Calculated properties

* amorphous In-Zn oxide (In:Zn = 5:1), In atom (bonded to 6 O; 3.75 Å from the defect) at an O vacancy holding one H (charge -1; as H on metal; the missing O was bonded to 3 In; nearest metals In at 1.7 Å, In at 1.9 Å, In at 2.3 Å, Zn at 3.0 Å and In at 3.8 Å): LAK on r²SCAN geometries (remark: such values missed their lab check, which had only other elements; a learned potential made the glass; it may ionize in a larger cell; metals trap two of the electrons, and in HSE06 such forms are almost never as stable as charge +1) quadrupole coupling C_Q of ¹¹⁵In 196 MHz
* amorphous In-Zn oxide (In:Zn = 2:1), In atom (bonded to 6 O at 2.13 to 2.37 Å), defect-free, quenched sample 8: r²SCAN with semicore states (remark: such values missed their lab check, which had only other elements; a learned potential made the glass) quadrupole coupling C_Q of ¹¹⁵In 171 MHz
* a-In-Ga-O (cation ratio In:Ga = 2:1), In atom (with a share of the trapped electrons; neighbours O at 2.13, 2.19, 2.21 and 2.39 Å; nearest metal Ga at 2.86 Å; 1.9 Å from the defect) at an O vacancy (charge 0; the missing O was bonded to 2 In and 1 Ga; nearest metals Ga at 1.6 Å, In at 1.9 Å, In at 2.6 Å, Ga at 3.1 Å and In at 3.6 Å): LAK on r²SCAN geometries (remark: such values missed their lab check, which had only other elements; a learned potential made the glass; the sign means little, as η is near 1) quadrupole coupling C_Q of ¹¹⁵In -220 MHz, field-gradient asymmetry η 0.85